First-principles data

amorphous InGaZnO4 with a low mass density of 5.53 g cm⁻³, In atom (bonded to 4 O and 1 H; to 4 O without the defect; 2.30 Å from the defect) at interstitial H (charge -1; as H on metal; nearest metals Zn at 1.6 Å, Zn at 1.7 Å, In at 2.3 Å, Ga at 3.3 Å and Zn at 3.5 Å); r²SCAN (remark: not checked against measurements; a learned potential made the glass; usually not the lowest form at this charge; without the cell's charged background, about 0.2 eV higher per unit of positive charge; with the core hole its sign may differ); In 1s binding energy shift in the initial-state approximation, relative to the In mean in the pristine film 0.31 eV; defect-induced initial-state shift in the In 1s binding energy of the same atom -0.05 eV